Simulation summary

| Crystal | Case | Functional | Remark | Segregation energy from the same sort of site in bulk NiSi (negative if bound) (most stable site) [eV] |
|---|---|---|---|---|
| Mn-for-Si substitution at the (101) twin boundary of MnP-structure NiSi | 0.99 at/nm² of solute | GGA-PBEsol | not checked against measurements; a lower structure may exist | -0.34 |